Computed values

compound & symmetry & case & theory & density of states within about 0.4 eV of the Fermi level [states/eV per atom] \\
\hline
Cu$_{9}$In$_{2}$Sc & C2/m & neutral Cu vacancy defect (site 1 of 3), calculated in a cell of 36 atoms & r2SCAN & 0.467 \\